Calculated properties

formula, symmetry, method, result
TlCaI3, Cmcm, r2SCAN+rVV10, ⟨q_Bader⟩(Tl) 0.63 e; ⟨q_Bader⟩(Ca) 1.52 e; ⟨q_Bader⟩(I) -0.72 e
rhombohedral Li6HgSn, R-3m, DFT (r2SCAN), atomic volume 18 Å³/atom